Calculated properties

monoclinic zirconia, V_{O}–Mg_{Zr}, charge -1, spin 1/2, on the O site with 3 Zr at a mean 2.09 Å, about C1 symmetry, nucleus: Zr with 6 O at 2.04 to 2.26 Å, with the most spin by r²SCAN on HSE06 geometries (remark: not checked against measurements) → e²qQ/h (⁹¹Zr) -49.4 MHz
HfZrO4 (HZO) (Pc, monoclinic), W_{Hf}–Al_{Zr}, polar orthorhombic phase, Hf and Zr in alternate (001) planes, charge +2, spin 1/2, about C1 symmetry, nucleus: Zr with 7 O at 2.05 to 2.53 Å, 2.53 Å from the atom with the most spin by HSE06 → e²qQ/h (⁹¹Zr) -38.8 MHz, asymmetry of the EFG tensor 0.66, net unpaired spin inside the atomic Voronoi polyhedron -0.004 electrons, PAW-sphere s spin population of the atom -0.001 electrons, integrated d spin density inside the atomic PAW sphere -0.003 electrons
AlN (aluminum nitride), V_{N}–Zr_{Al}, charge 0, spin 1, about Cs symmetry, nucleus: Zr with 4 N at 2.10 to 2.86 Å, part of the defect and with the most spin by HSE06 (remark: not checked against measurements) → e²qQ/h (⁹¹Zr) 20.5 MHz, asymmetry of the EFG tensor 0.82
zircon-type ZrSiO4, N_{O}–N_{O}, charge -1, spin 1/2, about C1 symmetry, nucleus: Zr with 2 N at 2.04 to 2.26 Å and 6 O at 2.17 to 2.38 Å, 2.26 Å from the atom with the most spin by PBEsol on HSE06 geometries (remark: this charge is never the stable one) → e²qQ/h (⁹¹Zr) -42.5 MHz, net unpaired spin inside the atomic Voronoi polyhedron -0.017 electrons